DFT results

Calculations on Cu(i)-Zn(Si) in silicon (Si) (charge +1, spin 1, about C3v symmetry, nucleus: Si with 4 Si at 2.35 Å, 3.83 Å from the atom with the most spin, mean of 3 alike) with DD-PBE0 on HSE06 geometries (remark: the ground state is unsure; probably depends on the cell's size; the isotropic part lacks core polarization) yield an A_iso(²⁹Si) of -4.43 MHz and an anisotropic ²⁹Si hyperfine constant b (A∥ = a + 2b) of -2.26 MHz.